{"formula": "amorphous SiO2 with 4.1 Si-CH3 per nm²", "case": "etch step (*O)2Si(CH3)2 + H2O(g) → (*O)2Si(CH3)(OH) + CH4(g) (H2O replacing CH3), at the Si that starts bonded to O at 1.64, O at 1.65, C at 1.84 and C at 1.85 Å, whose 1.85 Å bond breaks, 1.45 nm² cell", "xc": "rev-vdW-DF2//r2SCAN+rVV10", "remark": "r2SCAN+rVV10 missed its lab check on barriers; may include the release of crowding strain; one patch of a glass that a learned potential made; one site of one small amorphous model", "E_act (adsorbed reactants → TS) [eV]": 2.11, "transition state energy ETS referenced to the free reactants [eV]": 1.78, "activation energy of the reverse reaction starting from the adsorbed products [eV]": 3.16}
{"formula": "clean Si(001)-2×1, strained by +1.5% in its plane", "case": "reaction Si2H6(g) → SiH3* + SiH3* (dissociative adsorption; the two halves go to the two atoms of one dimer) at whichever two nearby dimer atoms give the lowest path (bare Si and bare Si), 2.44 nm² cell", "xc": "RPBE//r2SCAN+rVV10", "remark": "r2SCAN+rVV10 missed its lab check on barriers; a lower path may exist", "barrier height referenced to the adsorbed state [eV]": 0.63, "relative energy of the transition state (zero = separated reactants) [eV]": 0.67, "reverse barrier [eV]": 2.50, "energetic span δE, max(Ej − Ei) with state j after state i [eV]": 0.67}